Simulation summary

DFT (PBEsol) run on (001)-oriented Fe2Ir surface in C2/m, 17.5-Å-thick slab finished: density of states within about 0.2 eV of the Fermi energy = 1.224 states/eV per atom, DOS spin polarization near EF = 6.55 %, largest atomic spin magnetic moment = 2.523 μ_B
DFT (PBEsol) run on Hf5Ta2C7 in C2/m, neutral C vacancy defect (site 4 of 4), 42-atom supercell, elemental reference states finished: E_form = 1.08 eV
HSE06 hybrid DFT run on Y2Cu4GaAl3 in C222, Ge substituting for Al (4-fold site), 1 in 9 finished: ΔE_sub = 0.00 eV
HSE06 hybrid DFT run on Sr5CaSeTe5 in Cm finished: calculated Eg = 2.50 eV
optB86b-vdW run on Rh2Sn in Pnma (remark: doubtful: it includes the strain energy of another functional's geometry) finished: E_form = -0.38 eV/atom
HSE06 hybrid DFT run on KHTeOF4 in P21, neutral F vacancy defect (site 3 of 4), supercell of 32 atoms (remark: doubtful: two programs disagree under PBEsol) finished: largest atomic spin magnetic moment = 0.164 μ_B
DFT (PBEsol) run on MgZnBiSbN4 in Pc finished: volume per atom = 14.8 Å³/atom
r2SCAN meta-GGA run on D03 Cu3Al, Pd at the Al position, dopant: Pd, 12.5% finished: density of states within about 0.4 eV of the Fermi energy = 0.261 states/eV per atom
r2SCAN meta-GGA run on CaF2-type nickel disilicide, Rh at the Ni position, 1 out of 8 finished: density of states within about 0.4 eV of the Fermi energy = 0.246 states/eV per atom
PET-MAD-S 1.6 (machine-learned potential) run on (10-11)-oriented Ta12Cr surface in R-3m, 13.8-Å-thick slab finished: surface energy = 2.74 J m-2
DFT (PBEsol) run on (001)-oriented scheelite-type LiBiF4 surface, 8.4-Å-thick slab finished: valence band maximum below the vacuum level = 7.81 eV
r2SCAN meta-GGA run on Ta3MoGa2C2 in P3m1, (11-20) surface, 7.7 Å film finished: density of states within about 0.2 eV of the Fermi energy = 0.569 states/eV per atom